DFT results

Q: What does DFT (PBEsol) give for the band of the rock of CH3 bonded to Si (mixed with the antisymmetric Si-C stretch of CH3 bonded to Si; the 3rd highest in wavenumber of 3 such; 2 modes per cell) at the reacting site before the step O-SiMe3* + MoO2Cl2 → O-MoO2Cl* + SiMe3Cl (earlier: SiMe3(NMe2) binds at O-H and loses NMe2 as HNMe2) on α-cristobalite SiO2(101) with 4.9 single silanols per nm² (1.6 nm² cell) (remark: not checked against measurements; less sure, as it couples to atoms that were held; rough, from few k-points)?
A: The per-cell infrared absorption intensity summed over x and y in the surface plane is 33 km/mol.